Calculations on TiSi39C40 (Pm) with HSE06 yield a calculated band gap of 2.90 eV.